Simulation summary

A surface O atom (bonded to H and Ta, and to Hf of the adsorbate; level with the adsorbate-free surface's top heavy atom) beside the adsorbed product of the step O-H* + O-Hf(NMe2)3* → (O)2Hf(NMe2)2* + HNMe2 (earlier: Hf(NMe2)4 binds at O-H and loses NMe2 as HNMe2) on amorphous Ta2O5 surface at a coverage of 4.7 OH per nm² (adsorbate coverage of 0.79 per nm²) was studied in r2SCAN ΔSCF on r2SCAN+rVV10 geometries (remark: its lab check passed, but had no case like this; one small patch, and a learned potential made the glass; the surface is metastable, as it has a lower form; the product may have lower forms), where its O 1s binding energy (referenced to the vacuum level of the adsorbate-free surface, calibrated to one measured line) equals 537.29 eV, its E_B(O 1s) − E_B(substrate O 1s) equals 2.06 eV, its O 1s core-level shift excluding final-state screening, relative to the same line of the substrate equals 0.82 eV and its final-state contribution to the O 1s core-level shift relative to the substrate peak equals 1.24 eV.

Within hybrid DFT (HSE06), F on C's site next to Ti on Si's site in 4H-SiC [P63mc] (4H polytype, charge 0, spin 1/2, on the hexagonal site of Si and the quasi-cubic site of C, about Cs symmetry, nucleus: Si with 4 C at 1.86 to 1.91 Å, 3.09 Å from the atom with the most spin, mean of 2 alike) is found to have a ∫(ρ↑ − ρ↓) dV over the atom's Voronoi cell of 0.012 electrons, a s-orbital spin population in the atom's PAW sphere of 0.001 electrons and an atomic d spin population ρ_d (PAW sphere) of 0.002 electrons.

Within optB88-vdW on rev-vdW-DF2 geometries, an ordered monolayer of the carboxylic acid C8H8O2 (R-COOH → RCOO* + ½ H2, R = benzyl) on bare Al(111) substrate (grafting density 4.84 molecules/nm², 2 per simulation cell) (remark: not checked against measurements; a thicker slab binds a little more weakly) is found to have an energy change per molecule on reaction of the gas with the uncoated surface (negative if energy is released) of -2.38 eV.

Within rev-vdW-DF2, penetration of atomic chlorine into the silicon-terminated (112) surface of tetragonal-phase MoSi2 (Cl at 1.2 at./nm², from its strongest binding site on the surface to its strongest within 2.15 Å below it) (remark: not checked against measurements; a lower route may have been missed; rough, as the saddle is mainly a motion of other atoms; the saddle leads to a state with a displaced host atom) is found to have a ZPE correction to the activation energy of 0.01 eV.